DFT results

| crystal | system | method | remark | result |
|---|---|---|---|---|
| hydroxylated monoclinic ZrO2(-111), with 4.5 bridging OH per nm² | Cl atom (bonded to Si, and to Zr of the surface; one of 2 alike) of intact adsorbed SiCl4, coverage 0.75 per nm² | HSE06 ΔSCF on r²SCAN+rVV10 geometries | not checked against measurements; partly dissociated, with a bond stretched by over 18%; a bond of the surface opens | Cl 2p3/2 binding energy minus that of Cl bonded to Si in gaseous SiCl4 -3.44 eV |
| wurtzite ZnO(10-10) bearing 11.9 F per nm² after fluorination | Cl atom (bonded to 2 Zn of the surface) of reacted SiCl4 (split into Cl3Si (on O) and Cl (on Zn)), surface coverage 0.75 nm⁻² | PBEsol ΔSCF on r²SCAN+rVV10 geometries | not checked against measurements; the surface is metastable, as it has a lower form; other products may be lower | Cl 2p3/2 binding energy minus that of Cl bonded to Si in gaseous SiCl4 -1.19 eV |
| fluorinated (-111) surface of monoclinic HfO2 with 18.3 F atoms per nm² | Cl atom (bonded to Zr, and to Hf of the surface) of intact adsorbed ZrCl4, surface coverage 0.76 nm⁻² | r²SCAN ΔSCF on r²SCAN+rVV10 geometries | not checked against measurements; the surface is metastable, as it has a lower form; partly dissociated, with a bond stretched by over 18% | Cl 2p3/2 binding energy minus that of Cl bonded to Zr in gaseous ZrCl4 -1.25 eV; Cl 2p3/2 CLS in the initial-state approximation, relative to Cl bonded to Zr in isolated ZrCl4 molecules -0.09 eV; final-state effect on the Cl 2p3/2 core-electron binding energy shift from Cl bonded to Zr in gaseous ZrCl4 -1.16 eV |
| clean anatase TiO2(101) | Cl atom (in Cl3Si; bonded to Si, and to Ti of the surface; one of 2 alike) of reacted SiCl4 (split into Cl3Si (on O and Ti) and Cl (on Ti)), surface coverage 0.86 nm⁻² | PBEsol ΔSCF on r²SCAN+rVV10 geometries | not checked against measurements; other products may be lower | Cl 2p3/2 binding energy minus that of Cl bonded to Si in gaseous SiCl4 -1.16 eV |
| (2×2) adatom and rest-atom reconstruction of bare Si(111) | Cl atom (bonded to Si of the surface) of reacted SiCl4 (split into Cl3Si (on Si) and Cl (on Si)), surface coverage 0.65 nm⁻² | PBEsol ΔSCF on r²SCAN+rVV10 geometries | not checked against measurements; the real surface's full reconstruction is left out; other products may be lower | Cl 2p3/2 binding energy minus that of Cl bonded to Si in gaseous SiCl4 -3.01 eV |
| amorphous SiO2 with 4.1 Si-CH3 per nm² | Cl atom (bonded to Ta; Cl-Ta 2.25 Å) of intact adsorbed TaCl5, coverage 0.69 per nm² | r²SCAN ΔSCF on r²SCAN+rVV10 geometries | not checked against measurements; one small patch, and a learned potential made the glass | core-level Cl 2p3/2 binding-energy shift relative to Cl bonded to Ta in gaseous TaCl5, a mean over 5 such atoms -1.08 eV; Cl 2p3/2 initial-state CLS relative to the Cl bonded to Ta in the free TaCl5 molecule, mean of 5 such atoms -0.40 eV; CLS_FS of Cl 2p3/2 with respect to Cl bonded to Ta in gaseous TaCl5, a mean over 5 such atoms -0.68 eV |
| Mo(110) surface with a 1/2 ML (2×1) oxygen overlayer in threefold sites | Cl atom (bonded to Hf, and to 2 Mo of the surface) of intact adsorbed HfCp2Cl2, surface coverage 0.89 nm⁻² | PBEsol ΔSCF on r²SCAN+rVV10 geometries | not checked against measurements | core-level Cl 2p3/2 binding-energy shift (relative to Cl bonded to Hf in gaseous HfCp2Cl2, after adding the adsorbate-free surface's work function) -0.12 eV |
| AlN(0001) surface with three F atoms per four surface Al atoms | Cl atom (bonded to B, and to Al of the surface; one of 2 alike) of intact adsorbed BCl3, surface coverage 1.00 nm⁻² | r²SCAN ΔSCF on r²SCAN+rVV10 geometries | not checked against measurements; the slab has an unscreened polarization field; a bond of the surface opens | Cl 2p3/2 binding energy minus that of Cl bonded to B in gaseous BCl3 -0.29 eV; Cl 2p3/2 CLS in the initial-state approximation, relative to Cl bonded to B in isolated BCl3 molecules 1.23 eV; final-state effect on the Cl 2p3/2 core-electron binding energy shift from Cl bonded to B in gaseous BCl3 -1.52 eV |